{"compound": "HAlO2", "space_group": "Pnma, no. 62", "system": "cell parameters taken from HGaO2", "method": "rSCAN", "conduction-band effective mass [m_0]": 0.38}
{"compound": "In2Na3F5", "space_group": "I4/mmm, no. 139", "method": "PW91", "remark": "doubtful", "conduction-band effective mass [m_0]": 0.73}
{"compound": "cubic TiPbO3", "space_group": "Pm-3m, no. 221", "method": "AM05", "remark": "doubtful", "conduction-band effective mass [m_0]": 0.64}
{"compound": "TiSiO4", "space_group": "P321, no. 150", "method": "revTPSS", "conduction-band effective mass [m_0]": 2.34}
{"compound": "RbZn2BO3Cl2", "space_group": "R32", "method": "SCAN", "conduction-band effective mass [m_0]": 0.49}
{"compound": "PbSi3C4", "space_group": "Cm", "method": "PW91", "conduction-band effective mass [m_0]": 0.46}
{"compound": "MgSiAs2", "space_group": "Pna21, no. 33", "method": "PBE", "conduction-band effective mass [m_0]": 0.12}
{"compound": "ZnCdMg6O8", "space_group": "P4/mmm, no. 123", "system": "uniaxial ε_[001] = +2%, ε_⊥ = 0", "method": "PBEsol", "conduction-band effective mass [m_0]": 0.26}